Compound  Space group  Case  Theory  Result  expt.
K$_{6}$Si$_{2}$O$_{7}$  P2$_{1}$/c, monoclinic  at 300 K  r²SCAN  κ$_{L}$,a 1.1 W m⁻¹ K⁻¹; b-direction phonon thermal conductivity k$_{ph}$ 1.1 W m⁻¹ K⁻¹; κ$_{L}$ along c 0.98 W m⁻¹ K⁻¹  -
RbMo(SO4)2  P-3  at 300 K  r2SCAN+U  κ$_{L}$,a 1.9 W m⁻¹ K⁻¹; b-direction phonon thermal conductivity k$_{ph}$ 1.9 W m⁻¹ K⁻¹; κ$_{L}$ along c 0.66 W m⁻¹ K⁻¹  -
Pd(SO$_{4}$)$_{2}$  C2/m, monoclinic  at 600 K  r2SCAN+rVV10  κ$_{L}$,a 1.2 W m⁻¹ K⁻¹; b-direction phonon thermal conductivity k$_{ph}$ 0.44 W m⁻¹ K⁻¹; κ$_{L}$ along c 7.9 W m⁻¹ K⁻¹  -
Cr$_{2}$(CN$_{2}$)$_{3}$  R$\bar{3}$c, rhombohedral  at 600 K  r²SCAN  κ$_{ph}$ 12 W m⁻¹ K⁻¹; lattice thermal conductivity κ$_{pure}$ of isotopically pure material 12 W m⁻¹ K⁻¹; lattice thermal conductivity at a grain size of 100 nm 8.2 W m⁻¹ K⁻¹; lattice heat diffusivity 3.9 mm²/s; heat-capacity-weighted relative anharmonic linewidth (% of phonon frequency) 3.2  -
Sr5V3O12Br  P63/m  at 300 K  r²SCAN  κ$_{L}$ along c 1.3 W m⁻¹ K⁻¹  -
Ag$_{2}$Al$_{2}$SnS$_{6}$  C2/m, monoclinic  at 300 K  r²SCAN  κ$_{ph}$ 3.0 W m⁻¹ K⁻¹; lattice thermal conductivity κ$_{pure}$ of isotopically pure material 3.1 W m⁻¹ K⁻¹; lattice thermal conductivity at a grain size of 100 nm 2.4 W m⁻¹ K⁻¹; lattice heat diffusivity 1.8 mm²/s; heat-capacity-weighted relative anharmonic linewidth (% of phonon frequency) 4.7  -
NZP-type KZr$_{2}$(PO$_{4}$)$_{3}$  -  at 300 K  r²SCAN  κ$_{ph}$ 1.5 W m⁻¹ K⁻¹; lattice thermal conductivity κ$_{pure}$ of isotopically pure material 1.5 W m⁻¹ K⁻¹; lattice thermal conductivity at a grain size of 100 nm 1.4 W m⁻¹ K⁻¹; lattice heat diffusivity 0.79 mm²/s; heat-capacity-weighted relative anharmonic linewidth (% of phonon frequency) 4.4  -
β-VO(SO$_{4}$)  -  at 600 K  r2SCAN+U  κ$_{L}$,a 2.8 W m⁻¹ K⁻¹; b-direction phonon thermal conductivity k$_{ph}$ 3.2 W m⁻¹ K⁻¹; κ$_{L}$ along c 1.6 W m⁻¹ K⁻¹  -
Fe$_{2}$SiO$_{4}$  R$\bar{3}$, rhombohedral  at 600 K  r2SCAN+U  κ$_{ph}$ 4.9 W m⁻¹ K⁻¹; lattice thermal conductivity κ$_{pure}$ of isotopically pure material 4.9 W m⁻¹ K⁻¹; lattice thermal conductivity at a grain size of 100 nm 4.2 W m⁻¹ K⁻¹; lattice heat diffusivity 1.3 mm²/s; heat-capacity-weighted relative anharmonic linewidth (% of phonon frequency) 3.5; percentage ratio of third-order to harmonic forces under classical thermal sampling 21  -
Na$_{2}$PdC$_{2}$  P$\bar{3}$m1, trigonal  at 300 K  r²SCAN  κ$_{ph}$ 6.6 W m⁻¹ K⁻¹; lattice thermal conductivity κ$_{pure}$ of isotopically pure material 6.6 W m⁻¹ K⁻¹; lattice thermal conductivity at a grain size of 100 nm 5.2 W m⁻¹ K⁻¹; lattice heat diffusivity 3.4 mm²/s; heat-capacity-weighted relative anharmonic linewidth (% of phonon frequency) 3.2  -
alpha-cristobalite SiO$_{2}$  P4$_{1}$2$_{1}$2, tetragonal  at 300 K  r²SCAN  κ$_{ph}$ 8.1 W m⁻¹ K⁻¹; lattice thermal conductivity κ$_{pure}$ of isotopically pure material 8.1 W m⁻¹ K⁻¹; lattice thermal conductivity at a grain size of 100 nm 7.0 W m⁻¹ K⁻¹; lattice heat diffusivity 4.7 mm²/s; heat-capacity-weighted relative anharmonic linewidth (% of phonon frequency) 2.7  thermal conductivity = 6 W/(m K) (α-cristobalite, 298 K, approximate value)
HgPdP$_{2}$O$_{7}$  C2/c, monoclinic  at 300 K  r²SCAN  κ$_{L}$,a 1.8 W m⁻¹ K⁻¹; b-direction phonon thermal conductivity k$_{ph}$ 1.4 W m⁻¹ K⁻¹; κ$_{L}$ along c 2.0 W m⁻¹ K⁻¹  -
Na3POS3  Cmc21  at 300 K  r²SCAN  κ$_{L}$ along c 1.6 W m⁻¹ K⁻¹  -
AuSeO4  P-1  at 300 K  r2SCAN+rVV10  κ$_{ph}$ 2.0 W m⁻¹ K⁻¹; lattice thermal conductivity κ$_{pure}$ of isotopically pure material 2.0 W m⁻¹ K⁻¹; lattice thermal conductivity at a grain size of 100 nm 1.7 W m⁻¹ K⁻¹; lattice heat diffusivity 0.97 mm²/s; heat-capacity-weighted relative anharmonic linewidth (% of phonon frequency) 2.4  -
Y$_{2}$Mo$_{4}$O$_{15}$  P2$_{1}$/c, monoclinic  at 300 K  r²SCAN  κ$_{L}$,a 1.4 W m⁻¹ K⁻¹; b-direction phonon thermal conductivity k$_{ph}$ 1.7 W m⁻¹ K⁻¹; κ$_{L}$ along c 1.3 W m⁻¹ K⁻¹  -
LaTa$_{3}$O$_{9}$  Pnma, orthorhombic  at 300 K  r²SCAN  κ$_{L}$,a 2.0 W m⁻¹ K⁻¹; b-direction phonon thermal conductivity k$_{ph}$ 5.1 W m⁻¹ K⁻¹; κ$_{L}$ along c 1.7 W m⁻¹ K⁻¹  -
Ba$_{2}$YBiO$_{6}$  R$\bar{3}$, rhombohedral  at 300 K  r²SCAN  κ$_{L}$,a 1.3 W m⁻¹ K⁻¹; b-direction phonon thermal conductivity k$_{ph}$ 1.3 W m⁻¹ K⁻¹; κ$_{L}$ along c 1.6 W m⁻¹ K⁻¹  -
SrMg3(CO3)4  R32  at 600 K  r²SCAN  κ$_{L}$,a 2.3 W m⁻¹ K⁻¹; b-direction phonon thermal conductivity k$_{ph}$ 2.3 W m⁻¹ K⁻¹; κ$_{L}$ along c 2.0 W m⁻¹ K⁻¹  -
La2CrO6  C2/c  at 300 K  r²SCAN  κ$_{ph}$ 2.5 W m⁻¹ K⁻¹; lattice thermal conductivity κ$_{pure}$ of isotopically pure material 2.5 W m⁻¹ K⁻¹; lattice thermal conductivity at a grain size of 100 nm 2.1 W m⁻¹ K⁻¹; lattice heat diffusivity 1.1 mm²/s; heat-capacity-weighted relative anharmonic linewidth (% of phonon frequency) 2.5  -
CrP$_{3}$O$_{9}$  P2$_{1}$/c, monoclinic  at 600 K  r2SCAN+U  κ$_{ph}$ 1.7 W m⁻¹ K⁻¹; lattice thermal conductivity κ$_{pure}$ of isotopically pure material 1.7 W m⁻¹ K⁻¹; lattice thermal conductivity at a grain size of 100 nm 1.5 W m⁻¹ K⁻¹; lattice heat diffusivity 0.73 mm²/s; heat-capacity-weighted relative anharmonic linewidth (% of phonon frequency) 2.9  -
SrTi$_{4}$(AsO$_{4}$)$_{6}$  R$\bar{3}$, rhombohedral  at 300 K  r²SCAN  κ$_{L}$,a 1.4 W m⁻¹ K⁻¹; b-direction phonon thermal conductivity k$_{ph}$ 1.4 W m⁻¹ K⁻¹; κ$_{L}$ along c 1.5 W m⁻¹ K⁻¹  -
CsCrP$_{2}$S$_{7}$  C2, monoclinic  at 600 K  r²SCAN  κ$_{L}$,a 0.92 W m⁻¹ K⁻¹; b-direction phonon thermal conductivity k$_{ph}$ 0.51 W m⁻¹ K⁻¹; κ$_{L}$ along c 0.17 W m⁻¹ K⁻¹  -
Mg3P2  Ia-3  at 600 K  r²SCAN  κ$_{ph}$ 3.6 W m⁻¹ K⁻¹; lattice thermal conductivity at a grain size of 100 nm 2.6 W m⁻¹ K⁻¹; lattice heat diffusivity 1.9 mm²/s  -
KLuP2O7  P21/c  at 300 K  r²SCAN  κ$_{ph}$ 0.86 W m⁻¹ K⁻¹; lattice thermal conductivity κ$_{pure}$ of isotopically pure material 0.86 W m⁻¹ K⁻¹; lattice heat diffusivity 0.47 mm²/s; heat-capacity-weighted relative anharmonic linewidth (% of phonon frequency) 4.7  -